I on Te's site in pyrite-type MgTe2 in Pa-3 was studied in r²SCAN+rVV10 with HSE06 band edges, where its FWHM at 300 K of the luminescence from hole capture by a centre of charge -1 equals 0.29 eV.